Q: What does r2SCAN+U give for triclinic W8TiSc7Sr16O48 [P-1] (remark: the magnetic order is undecided)?
A: The largest atom-resolved magnetic moment is 0.59 Bohr magnetons, the saturation magnetization is 0.10 T and the min(E_non-FM) − EFM is 0.0 meV per magnetic atom.

Q: What does r2SCAN give for tetragonal Cu2Sc5 [I4/mmm]?
A: The largest atom-resolved magnetic moment is 0.63 Bohr magnetons, the saturation magnetization is 0.09 T, the spin polarization ratio at the Fermi energy (absolute value) is 22 % and the min(E_non-FM) − EFM is 8 meV per magnetic atom.

Task: estimate the r2SCAN+rVV10 result for orthorhombic MnZrAs [Pnma].
Answer: largest atom-resolved magnetic moment 3.12 Bohr magnetons, saturation magnetization 0.00 T, spin polarization ratio at the Fermi energy (absolute value) 0.00 % and min(E_non-FM) − EFM -23 meV per magnetic atom

Task: estimate the r2SCAN result for triclinic WGa20Sc11O48 [P1].
Answer: largest atom-resolved magnetic moment 1.45 Bohr magnetons and saturation magnetization 0.04 T

Q: What does r2SCAN give for monoclinic FeCd12Hg11O24 [C2/m] (remark: the magnetic order is undecided)?
A: The largest atom-resolved magnetic moment is 2.91 Bohr magnetons, the saturation magnetization is 0.06 T and the min(E_non-FM) − EFM is 0.0 meV per magnetic atom.

Task: estimate the r2SCAN result for orthorhombic CoNbGe [Pnma] (remark: the magnetic order is undecided).
Answer: largest atom-resolved magnetic moment 0.55 Bohr magnetons, saturation magnetization 0.00 T, spin polarization ratio at the Fermi energy (absolute value) 0.00 % and min(E_non-FM) − EFM -2 meV per magnetic atom

Q: What does r2SCAN give for Mg2AlCr3S8 [R-3m]?
A: The largest atom-resolved magnetic moment is 2.79 Bohr magnetons, the saturation magnetization is 0.00 T and the min(E_non-FM) − EFM is -5 meV per magnetic atom.

Task: estimate the r2SCAN+U+rVV10 result for MnFe3O5 [Cmcm] (remark: the magnetic order is undecided).
Answer: largest atom-resolved magnetic moment 4.14 Bohr magnetons, saturation magnetization 0.00 T and min(E_non-FM) − EFM -115 meV per magnetic atom

Task: estimate the r2SCAN result for rhombohedral Al8Mn5 (remark: the magnetic order is undecided).
Answer: largest atom-resolved magnetic moment 3.31 Bohr magnetons, saturation magnetization 0.23 T and spin polarization ratio at the Fermi energy (absolute value) 19 %

Task: estimate the r2SCAN result for Co3Pt7 [C2/m].
Answer: largest atom-resolved magnetic moment 2.27 Bohr magnetons, saturation magnetization 0.72 T, spin polarization ratio at the Fermi energy (absolute value) 25 % and min(E_non-FM) − EFM 30 meV per magnetic atom

Task: estimate the r2SCAN result for monoclinic Mo12InGd7O48 [Cm] (remark: the magnetic order is undecided).
Answer: largest atom-resolved magnetic moment 6.86 Bohr magnetons, saturation magnetization 0.07 T and min(E_non-FM) − EFM 0.0 meV per magnetic atom

Task: estimate the r2SCAN result for hexagonal Al3IrZr2 [P6_3/mmc].
Answer: largest atom-resolved magnetic moment 0.38 Bohr magnetons, saturation magnetization 0.16 T, spin polarization ratio at the Fermi energy (absolute value) 31 % and min(E_non-FM) − EFM 16 meV per magnetic atom

Q: What does HSE06 give for La2FeCrO6 [P21/c]?
A: The largest atom-resolved magnetic moment is 4.02 Bohr magnetons, the saturation magnetization is 0.20 T and the min(E_non-FM) − EFM is -16 meV per magnetic atom.

Task: estimate the r2SCAN result for rhombohedral Ni9Lu2Nd [R-3m] (remark: 4f moments left out).
Answer: largest atom-resolved magnetic moment 0.34 Bohr magnetons, saturation magnetization 0.14 T, spin polarization ratio at the Fermi energy (absolute value) 48 % and min(E_non-FM) − EFM 11 meV per magnetic atom

Task: estimate the r2SCAN+rVV10 result for trigonal AuGdTe2 [P3m1].
Answer: largest atom-resolved magnetic moment 7.02 Bohr magnetons, saturation magnetization 0.00 T and min(E_non-FM) − EFM -3 meV per magnetic atom

Task: estimate the r2SCAN result for tetragonal NiUSb2 [P4/nmm].
Answer: largest atom-resolved magnetic moment 2.40 Bohr magnetons, saturation magnetization 0.00 T, spin polarization ratio at the Fermi energy (absolute value) 0.00 % and min(E_non-FM) − EFM -42 meV per magnetic atom

Task: estimate the r2SCAN+rVV10 result for tetragonal MgEu2Li [P4/mmm].
Answer: largest atom-resolved magnetic moment 7.08 Bohr magnetons, saturation magnetization 0.00 T, spin polarization ratio at the Fermi energy (absolute value) 0.00 % and min(E_non-FM) − EFM -46 meV per magnetic atom

Q: What does r2SCAN+D4 give for rhombohedral TbB [R-3m] (remark: 4f moments left out; the magnetic order is undecided)?
A: The largest atom-resolved magnetic moment is 0.02 Bohr magnetons, the saturation magnetization is 0.03 T and the spin polarization ratio at the Fermi energy (absolute value) is 4 %.

Q: What does r2SCAN+rVV10 give for monoclinic Bi7Ge8NbTe20 [Cm] (remark: the magnetic order is undecided)?
A: The largest atom-resolved magnetic moment is 1.36 Bohr magnetons, the saturation magnetization is 0.02 T and the min(E_non-FM) − EFM is 1 meV per magnetic atom.

Task: estimate the r2SCAN result for orthorhombic FeMn3ScYGe4 [Pmm2].
Answer: largest atom-resolved magnetic moment 3.48 Bohr magnetons, saturation magnetization 0.39 T, spin polarization ratio at the Fermi energy (absolute value) 18 % and min(E_non-FM) − EFM -31 meV per magnetic atom

Q: What does r2SCAN give for monoclinic V4FeNiO12 [P2/m] (remark: the magnetic order is undecided)?
A: The largest atom-resolved magnetic moment is 3.36 Bohr magnetons, the saturation magnetization is 0.35 T, the spin polarization ratio at the Fermi energy (absolute value) is 100 % and the min(E_non-FM) − EFM is -1 meV per magnetic atom.

Q: What does r2SCAN give for trigonal Cu2CeSrGe2 [P-3m1] (remark: the magnetic order is undecided)?
A: The largest atom-resolved magnetic moment is 0.39 Bohr magnetons, the saturation magnetization is 0.00 T, the spin polarization ratio at the Fermi energy (absolute value) is 0.00 % and the min(E_non-FM) − EFM is -2 meV per magnetic atom.

Q: What does r2SCAN+U give for Ba2MnGe2O7 [P-421m]?
A: The largest atom-resolved magnetic moment is 4.07 Bohr magnetons, the saturation magnetization is 0.00 T and the min(E_non-FM) − EFM is -2 meV per magnetic atom.

Task: estimate the r2SCAN result for CuMg3O4 [I4/mcm].
Answer: largest atom-resolved magnetic moment 0.55 Bohr magnetons, saturation magnetization 0.00 T and min(E_non-FM) − EFM -61 meV per magnetic atom